First-principles data

Sr-doped tetragonal (P42/nmc) HfO₂ with Sr on 3.12% of cation sites and compensating vacancies on 1.56% of O sites, on a (111) polar-phase template at +2% epitaxial strain, in its own energetically favored orientation, one Hf₃₁SrO₆₃ quasirandom configuration; r2SCAN+rVV10 (remark: the tetragonal cell is distorted, and is tetragonal only on average); mean BEC of Sr: 2.62 e; mean BEC of Hf: 5.18 e; mean BEC of O: -2.59 e
gaseous RuF(CO), name: carbonylfluororuthenium; CCSD(T)//ωB97X-D3(BJ) (remark: not checked against measurements; a ground state's spin is unsure); adiabatic ionisation energy: 8.84 eV
Ge(100)-(2×1):H with one H bonded to each Ge of every dimer, band of the Ge-H stretch of GeH bonded to three Ge (one mode per cell) at the reacting site after the step Ge-H* + HfCl4 → Ge-HfCl3* + HCl, slab model with a cell area of 1.3 nm²; r2SCAN+rVV10 (remark: the product may have lower forms); d_avg of the bonds involved in the stretching mode: 1.545 Å; longitudinal Cartesian force constant between the bonded atoms: 14.8 eV/Å²
amorphous In-Ga-Zn oxide (In:Ga:Zn = 3:2:1), In atom (bonded to 5 O; 3.39 Å from the defect) at an O vacancy holding one H (charge +1; as H on metal; the missing O was bonded to 2 In and 2 Ga; nearest metals Ga at 2.1 Å, In at 2.2 Å, In at 2.2 Å, Ga at 2.4 Å and In at 3.5 Å); DFT (r2SCAN) (remark: such values missed their lab check, which had only other elements; a learned potential made the glass); C_Q(¹¹⁵In): 134 MHz; asymmetry parameter η of the electric field gradient tensor: 0.88